First-principles data

1. (41-52) twin in hcp Ru: DFT (r2SCAN) (remark: not checked against measurements) work of separation 4.77 J/m²
2. Σ11 (113)[1-10] symmetric tilt grain boundary in CsCl-type RhAl: DFT-PBEsol (remark: not checked against measurements) work of separation 3.64 J/m²
3. Σ33 [1-10] symmetrical tilt boundary on the (441) plane in b.c.c. tantalum: RPBE (remark: not checked against measurements; may depend on the cell's size) work of separation 3.62 J/m²
4. Σ51 (117)[1-10] symmetric tilt grain boundary in diamond-cubic Si: DFT-PBEsol (remark: not checked against measurements; may depend on the cell's size) work of separation 2.23 J/m²
5. the fcc Rh(111) / 12.4 B atoms per nm² / fcc Rh(111) junction, listed from the bottom up, close-packed rows parallel, the two leads twinned: DFT (r2SCAN) (remark: this method missed its lab check; an idealized interface; it has moments that may be an artifact) work of separation (at the weakest cut) 4.04 J/m²
6. the (10-15)[1-210] symmetric tilt grain boundary in hcp Os: RPBE (remark: not checked against measurements) work of separation 4.40 J/m²
7. (10-12)[1-210] symmetric tilt grain boundary in AlB2-type TiB2: DFT (r2SCAN) (remark: not checked against measurements) work of separation 4.14 J/m²
8. Σ39 (752)[-111] symmetric tilt grain boundary in fcc Al: DFT (r2SCAN) (remark: not checked against measurements; the work of separation may be too high) work of separation 1.56 J/m²